Simulation summary

TaCo2Sb2 [P-3m1] was studied in LDA, where its density of states within about 0.2 eV of the Fermi level equals 0.659 states/eV per atom.
Within r²SCAN, Hf5Te [#12] is found to have a density of states within about 0.2 eV of the Fermi level of 0.731 states/eV per atom.
Within r²SCAN-L, Sr2Ni2GaGe [P4mm] is found to have a density of states within about 0.2 eV of the Fermi level of 0.812 states/eV per atom.
Sc3Ru2Al [P4/mmm] was studied in SG4, where its density of states within about 0.2 eV of the Fermi level equals 0.513 states/eV per atom, its shear modulus (Hill average) equals 59.56 GPa, its Young's modulus (Hill average) equals 153.4 GPa, its elastic constant C11 equals 217.5 GPa, its elastic constant C12 equals 79.55 GPa and its elastic constant C13 equals 86.37 GPa.
Within HSE, ZnAu2Ni [#119] is found to have a density of states within about 0.2 eV of the Fermi level of 0.245 states/eV per atom and a mean Fermi velocity of 10.70 10⁵ m/s.
Within r²SCAN, Zr3HfC [#221] is found to have a density of states within about 0.2 eV of the Fermi level of 1.129 states/eV per atom, a shear modulus (Hill average) of 61.49 GPa, a Young's modulus (Hill average) of 159.9 GPa, an elastic constant C11 of 211.2 GPa, an elastic constant C12 of 94.89 GPa and an elastic constant C44 of 63.79 GPa.
Within r²SCAN, Au2NiIn [I-4m2] is found to have a density of states within about 0.2 eV of the Fermi level of 0.449 states/eV per atom, a mean Fermi velocity of 7.051 10⁵ m/s, a Drude plasma energy (mean over directions) of 6.408 eV, a Drude plasma energy (in the basal plane) of 5.693 eV, a Drude plasma energy (along c) of 7.639 eV and a resistivity times mean free path, ρλ (mean over directions) of 9.930 10⁻¹⁶ Ω m².
Within WC, Hg2CuTi-type GaCoTi2 is found to have a density of states within about 0.2 eV of the Fermi level of 0.872 states/eV per atom, a mean Fermi velocity of 1.488 10⁵ m/s, a spin polarisation near the Fermi level of 99.21 % and a largest spin moment on one atom of 1.192 μB.
Within vdW-DF2, Au3SF2 [#71] (ε = +2.4% along [100], all other strain components zero) is found to have a density of states within about 0.2 eV of the Fermi level of 0.298 states/eV per atom, an energy relative to the unstrained cell of 2.380 meV/atom and a uniaxial stress, positive in tension of 1.583 GPa.
Within PBEsol+SOC, Ru2TiMg [#123] is found to have a density of states within about 0.2 eV of the Fermi level of 0.971 states/eV per atom and a mean Fermi velocity of 3.687 10⁵ m/s.
B20 PtAl [P213] (+1.5% shear strain between [110] and [001]) was studied in r²SCAN, where its density of states within about 0.2 eV of the Fermi level equals 0.192 states/eV per atom, its energy relative to the unstrained cell equals 0.841 meV/atom and its shear stress equals 1.229 GPa.
NbRh3In2 [P4/mmm] was studied in HSE03, where its density of states within about 0.2 eV of the Fermi level equals 0.447 states/eV per atom, its shear modulus (Hill average) equals 75.36 GPa, its Young's modulus (Hill average) equals 199.2 GPa, its elastic constant C11 equals 272.3 GPa, its elastic constant C12 equals 127.8 GPa and its elastic constant C13 equals 153.9 GPa.
CuPt6Sb [#225] was studied in r²SCAN (remark: doubtful: the average over energy may be far from the value at the Fermi level itself, and can even change the other way), where its density of states within about 0.2 eV of the Fermi level equals 0.692 states/eV per atom.
AlAgTi [#194] (in the unit cell of TiPdAl) was studied in r²SCAN+rVV10, where its density of states within about 0.2 eV of the Fermi level equals 0.754 states/eV per atom.
Within r²SCAN, AlPd2Pt [#123] is found to have a density of states within about 0.2 eV of the Fermi level of 0.748 states/eV per atom and a mean Fermi velocity of 3.864 10⁵ m/s.
Within vdW-DF-cx, InRh2NiC [P4/mmm] (on the lattice of MgRh2NiC) is found to have a density of states within about 0.2 eV of the Fermi level of 0.709 states/eV per atom and a largest spin moment on one atom of 0.000 μB.
Ga2MoTi3 [#123] was studied in GGA-PBEsol, where its density of states within about 0.2 eV of the Fermi level equals 0.572 states/eV per atom, its shear modulus (Hill average) equals 51.57 GPa, its Young's modulus (Hill average) equals 138.1 GPa, its elastic constant C11 equals 198.3 GPa, its elastic constant C12 equals 140.9 GPa and its elastic constant C13 equals 103.5 GPa.
NiWTa2 [#123] was studied in r²SCAN+rVV10, where its density of states within about 0.2 eV of the Fermi level equals 0.890 states/eV per atom and its mean Fermi velocity equals 3.312 10⁵ m/s.
Within TPSS, CuRhIr2 [#99] is found to have a density of states within about 0.2 eV of the Fermi level of 0.743 states/eV per atom and a mean Fermi velocity of 4.712 10⁵ m/s.
Sc2GeSe [#166] was studied in r²SCAN, where its density of states within about 0.2 eV of the Fermi level equals 0.160 states/eV per atom, its mean Fermi velocity equals 5.574 10⁵ m/s, its Drude plasma energy (mean over directions) equals 2.447 eV, its Drude plasma energy (in the basal plane) equals 2.523 eV, its Drude plasma energy (along c) equals 2.288 eV and its resistivity times mean free path, ρλ (mean over directions) equals 47.34 10⁻¹⁶ Ω m².
Within LDA, AlZnIr2 [#123] is found to have a density of states within about 0.2 eV of the Fermi level of 0.213 states/eV per atom.
TaW2 [Fd-3m] was studied in LDA, where its density of states within about 0.2 eV of the Fermi level equals 0.969 states/eV per atom.
PdNiIn2 [Fm-3m] was studied in GGA-PBEsol, where its density of states within about 0.2 eV of the Fermi level equals 0.394 states/eV per atom, its mean Fermi velocity equals 8.801 10⁵ m/s, its shear modulus (Hill average) equals 33.94 GPa, its Young's modulus (Hill average) equals 94.09 GPa, its elastic constant C11 equals 157.5 GPa and its elastic constant C12 equals 127.5 GPa.
ZrCu2Na2Te4 [#12] was studied in LDA, where its density of states within about 0.2 eV of the Fermi level equals 0.145 states/eV per atom.
Pt3Mg [Cmmm] was studied in HSE, where its density of states within about 0.2 eV of the Fermi level equals 0.569 states/eV per atom, its mean Fermi velocity equals 5.994 10⁵ m/s, its shear modulus (Hill average) equals 79.05 GPa, its Young's modulus (Hill average) equals 210.4 GPa, its Poisson's ratio (Hill average) equals 0.331 and its longitudinal speed of sound in a polycrystal equals 4.326 km/s.
Within r²SCAN, MoS3 [Imma] (+1% biaxial strain in the (001) plane) is found to have a density of states within about 0.2 eV of the Fermi level of 0.647 states/eV per atom, an energy relative to the unstrained cell of 2.115 meV/atom and a mean in-plane stress, positive in tension of 1.850 GPa.
HfVCN [#129] was studied in LDA, where its density of states within about 0.2 eV of the Fermi level equals 0.441 states/eV per atom.
W5Nb2 [#166] ((0001) plane strained biaxially by +0.5%) was studied in LDA, where its density of states within about 0.2 eV of the Fermi level equals 0.402 states/eV per atom.
MoMn3 [#71] (-2.4% biaxial strain parallel to (001), zero out-of-plane strain) was studied in GGA-PBEsol, where its density of states within about 0.2 eV of the Fermi level equals 1.457 states/eV per atom, its mean Fermi velocity equals 2.458 10⁵ m/s, its spin polarisation near the Fermi level equals 43.34 %, its largest spin moment on one atom equals 1.333 μB, its energy relative to the unstrained cell equals 25.83 meV/atom and its mean in-plane stress, positive in tension equals -15.03 GPa.
Within LDA, MoW2GeC4 [#156] is found to have a density of states within about 0.2 eV of the Fermi level of 0.533 states/eV per atom.
SnCrO2 [#194] ((11-20) plane strained biaxially by +1.5%) was studied in LDA (remark: doubtful: the average over energy may be far from the value at the Fermi level itself, and can even change the other way), where its density of states within about 0.2 eV of the Fermi level equals 0.169 states/eV per atom and its spin polarisation near the Fermi level equals 42.49 %.
CoTiGe [#189] was studied in GGA-PBEsol (remark: doubtful: the average over energy may be far from the value at the Fermi level itself, and can even change the other way), where its density of states within about 0.2 eV of the Fermi level equals 0.814 states/eV per atom.